DFT results

Mg4SnSi3N8 [P3m1] | DFT-PBE | shear modulus (Hill average) 71.86 GPa | Young's modulus (Hill average) 183.5 GPa | elastic constant C11 248.8 GPa | elastic constant C12 99.87 GPa | elastic constant C13 68.40 GPa | elastic constant C33 264.3 GPa
K2TaNbO6 [P4mm], neutral O vacancy (next to 2 Ta), 30 atoms per supercell | DFT-PBE | mean outward shift of the defect site's first shell of neighbours 0.133 Å | largest shift of a host atom 0.167 Å
zirconium sulfocarbide MAX phase, neutral C vacancy, 32 atoms per supercell | optB88-vdW (remark: doubtful) | density of states within about 0.4 eV of the Fermi level 0.360 states/eV per atom
CuAgBr2 [P-4m2] | DFT-r2SCAN | lattice constant a 4.093 Å | lattice constant c 6.245 Å
Cs [Im-3m] | WC | density of states within about 0.4 eV of the Fermi level 1.183 states/eV per atom
Ba3SrZr2Sn2O12 [I4mm] | MACE-MPA-0 (machine-learned potential) (remark: doubtful: the cell and its end members may not have kept one structure) | energy of mixing from Ba2ZrSnO6 and Sr2ZrSnO6 in the P4/mmm structure 0.603 meV/atom
BiSbI3Br3, atomically thin sheet | HSEsol (remark: doubtful) | electron affinity 4.19 eV
KMgAs [P63mc], (11-20) facet, film 8.9 angstroms in thickness | DFT-PBEsol | ionization energy 2.69 eV
RuCoPtNi [P4mm] | DFT-PBEsol | lowest optical phonon at the zone centre (negative if imaginary) 105.9 cm⁻¹
Na3Cl2I [P-3m1], with +2.4% equibiaxial strain parallel to (0001) in the ordered crystal's frame | PBE0@PBE | calculated widest gap near the Fermi level 4.750 eV | calculated gap between filled and empty levels 4.750 eV
Ga2TeSe [P3m1], sheet, 3 layers | PBE+D3(BJ) (remark: doubtful) | electron affinity 4.80 eV
Cu2AlGaO4 [P-3m1], neutral Al vacancy, 32 atoms per supercell, pure elements as reference | MACE-MPA-0 (machine-learned potential) | formation energy 8.77 eV